First-principles data

Q: What does r²SCAN give for K2Cd2O3 in P21/c?
A: The splitting of the top two valence bands is 0.00 eV.

Task: estimate the r²SCAN result for orthorhombic La(CN<sub>2</sub>)F in Cmcm, orthorhombic.
Answer: splitting of the top two valence bands 0.43 eV

Task: estimate the r²SCAN result for monoclinic BaTeF<sub>6</sub> in P2<sub>1</sub>/c, monoclinic.
Answer: splitting of the top two valence bands 0.00 eV

Task: estimate the r2SCAN+rVV10 result for cubic Cs<sub>2</sub>PbMgI<sub>6</sub> in Fm-3m, cubic.
Answer: splitting of the top two valence bands 0.00 eV

Task: estimate the r²SCAN result for RbYSiO4 in P21/m.
Answer: splitting of the top two valence bands 0.12 eV

Q: What does r²SCAN give for Cs2La2CeO6 in C2/m?
A: The splitting of the top two valence bands is 0.00 eV.

Q: What does r²SCAN give for Na2CaHfH8 in I-4?
A: The splitting of the top two valence bands is 0.31 eV.

Q: What does r2SCAN+rVV10 give for Rb6BrF5 in C2/m?
A: The splitting of the top two valence bands is 0.01 eV.

Q: What does r²SCAN give for monoclinic CsY(NH<sub>2</sub>)<sub>4</sub> in C2/c, monoclinic?
A: The splitting of the top two valence bands is 0.00 eV.

Q: What does r2SCAN+rVV10 give for tetragonal Cu<sub>6</sub>TaVTe<sub>8</sub> in P-4m2, tetragonal?
A: The splitting of the top two valence bands is 0.00 eV.

Task: estimate the r2SCAN+rVV10 result for orthorhombic C<sub>2</sub>HCuN<sub>4</sub>O<sub>2</sub> in P2<sub>1</sub>2<sub>1</sub>2<sub>1</sub>, orthorhombic.
Answer: splitting of the top two valence bands 0.00 eV

Task: estimate the r²SCAN result for BiF3 in Cmcm.
Answer: splitting of the top two valence bands 0.00 eV

Task: estimate the r2SCAN+rVV10 result for trigonal Bi<sub>2</sub>TeSCl<sub>2</sub> in P3m1, trigonal.
Answer: splitting of the top two valence bands 0.00 eV

Task: estimate the r²SCAN result for Na2HfGeSe4 in P2/m.
Answer: splitting of the top two valence bands 0.94 eV

Q: What does r2SCAN+rVV10 give for monoclinic ordered BaTe<sub>0.5</sub>Se<sub>2.5</sub> in Cm, monoclinic?
A: The splitting of the top two valence bands is 0.16 eV.

Q: What does r²SCAN give for monoclinic BaTiSiO<sub>5</sub> in C2/c, monoclinic?
A: The splitting of the top two valence bands is 0.07 eV.

Task: estimate the r2SCAN+rVV10 result for C2H8N2S2Zn2 in Pbca.
Answer: splitting of the top two valence bands 0.00 eV

Task: estimate the r2SCAN+rVV10 result for Ga3HfCl7 in Cm.
Answer: splitting of the top two valence bands 0.40 eV

Task: estimate the r²SCAN result for LiSrNb2O6F in I-4m2.
Answer: splitting of the top two valence bands 0.03 eV

Task: estimate the r²SCAN result for hexagonal Ca<sub>5</sub>P<sub>3</sub>F in P6<sub>3</sub>/mcm, hexagonal.
Answer: splitting of the top two valence bands 1.33 eV

Q: What does r2SCAN+rVV10 give for tetragonal Fr<sub>4</sub>O<sub>5</sub>Te in I4, tetragonal?
A: The splitting of the top two valence bands is 0.42 eV.

Q: What does r2SCAN+rVV10 give for trigonal NaYMgCl<sub>6</sub> in P-31c, trigonal?
A: The splitting of the top two valence bands is 0.01 eV.

Task: estimate the r²SCAN result for ilmenite-type ZnSiO<sub>3</sub> in R-3, rhombohedral.
Answer: splitting of the top two valence bands 0.00 eV

Q: What does r²SCAN give for monoclinic LaAsP in P2<sub>1</sub>/c, monoclinic?
A: The splitting of the top two valence bands is 0.54 eV.